{"formula": "SrPdSn2Ge", "sg": "I4mm", "xc": "hybrid DFT (HSE06)", "calculated E_gap [eV]": 0.00}
{"formula": "Sr2Mg3Bi4", "sg": "Cmce", "xc": "hybrid DFT (HSE06)", "calculated E_gap [eV]": 0.00}